DFT results

RbKMnF₄ [P4/mmm, #123] | PBE+U | highest spin moment of any atom 4.660 μ_B
TiSiO₄ [Pmma, #51], +0.75% biaxial strain in the (001) plane | DFT-PBE | maximum distance from Si to its first-shell neighbors 1.636 Å | lattice strain Δd/d0 of the (001) planes -1.088 %
PbAu2O4 [I41/a] | PW91 | calculated smallest direct gap 0.598 eV
zinc-blende HgSe [F4̄3m, #216], -2.4% biaxial strain in the (111) plane | r2SCAN+rVV10 | strain energy 8.292 meV per atom | mean in-plane stress (negative in compression) -1.849 GPa